formula  space group  theory  remark  result
silver titanium niobium sulfide (Ag<sub>2</sub>TiNbS<sub>4</sub>)  P3  r2SCAN+rVV10  -  energy relative to competing phases 14 meV/atom; DOS at E<sub>F</sub> 0.22 per eV per atom
molybdenum cobalt palladium phosphide (MoCoPd<sub>3</sub>P<sub>5</sub>)  P2<sub>1</sub>  r2SCAN+rVV10  -  energy relative to competing phases 109 meV/atom; cohesion energy 4.66 eV/atom; DOS at E<sub>F</sub> 0.26 per eV per atom
Cu8 In6 O16 Rh1 Sn1  R3̄m  DFT-r2SCAN  -  energy relative to competing phases 66 meV/atom; DOS at E<sub>F</sub> 0.04 per eV per atom
WCoBe  Cmcm  DFT-r2SCAN  with spin-orbit coupling  energy relative to competing phases 37 meV/atom
MgSi5  P31m  DFT-r2SCAN  -  energy relative to competing phases 54 meV/atom; DOS at E<sub>F</sub> 0.02 per eV per atom
bismuth gallium oxide (BiGa<sub>3</sub>O<sub>6</sub>)  Cmc2<sub>1</sub>  r2SCAN+rVV10  -  energy relative to competing phases 24 meV/atom; cohesion energy 4.81 eV/atom
yttrium vanadium manganese carbide (Y<sub>2</sub>VMnC<sub>3</sub>)  C2/m  DFT-r2SCAN  -  energy relative to competing phases 49 meV/atom; DOS at E<sub>F</sub> 0.38 per eV per atom
strontium bismuth iron oxide (Sr<sub>2</sub>BiFeO<sub>6</sub>)  P2<sub>1</sub>/c  r2SCAN+U  -  energy relative to competing phases -16 meV/atom
niobium cobalt cadmium phosphide (NbCo<sub>2</sub>CdP<sub>3</sub>)  Amm2  r2SCAN+rVV10  -  energy relative to competing phases 52 meV/atom
intermetallic Fe<sub>3</sub>CoAl<sub>6</sub>  P4/mmm  DFT-r2SCAN  -  energy relative to competing phases 29 meV/atom; DOS at E<sub>F</sub> 0.23 per eV per atom
copper nickel fluoride (CuNiF<sub>7</sub>)  P-1  DFT-r2SCAN  -  energy relative to competing phases 52 meV/atom
Cs<sub>2</sub>PbFeI<sub>5</sub>F  Cm  r2SCAN+U  -  energy relative to competing phases 92 meV/atom
chromium gallium germanide (CrGa<sub>4</sub>Ge)  C2/m  DFT-r2SCAN  -  energy relative to competing phases 58 meV/atom
CsClO4  P4/n  DFT-r2SCAN  -  energy relative to competing phases 31 meV/atom
KAl<sub>2</sub>SbO<sub>6</sub>  P1  DFT-r2SCAN  -  energy relative to competing phases 34 meV/atom; cohesion energy 5.28 eV/atom
GeSb<sub>2</sub>Po<sub>2</sub>Te<sub>2</sub>  R-3m  r2SCAN+D4  with spin-orbit coupling  energy relative to competing phases 76 meV/atom
La3Zr5Ta2  Pm  DFT-r2SCAN  -  energy relative to competing phases 40 meV/atom; DOS at E<sub>F</sub> 0.90 per eV per atom
Ba<sub>2</sub>Sr<sub>2</sub>BiSbTe  P2<sub>1</sub>2<sub>1</sub>2<sub>1</sub>  r2SCAN+rVV10  -  energy relative to competing phases 11 meV/atom
scandium gallium oxide (ScGa<sub>3</sub>O<sub>3</sub>)  C2/m  DFT-r2SCAN  -  energy relative to competing phases 49 meV/atom
KNa<sub>2</sub>CdBiO  Cmcm  r2SCAN+rVV10  -  energy relative to competing phases 108 meV/atom; DOS at E<sub>F</sub> 0.04 per eV per atom
bismuth vanadium telluride (Bi<sub>2</sub>VTe<sub>5</sub>)  P-1  r2SCAN+rVV10  -  energy relative to competing phases 56 meV/atom
CaSn(CO3)2  P21/c  DFT-r2SCAN  -  energy relative to competing phases 85 meV/atom
iridium oxide (Ir<sub>3</sub>O<sub>5</sub>)  Pmn2<sub>1</sub>  DFT-r2SCAN  -  energy relative to competing phases 51 meV/atom; DOS at E<sub>F</sub> 0.53 per eV per atom
iron aluminum vanadium oxide (FeAl<sub>2</sub>VO<sub>6</sub>)  R3  r2SCAN+U  -  energy relative to competing phases 38 meV/atom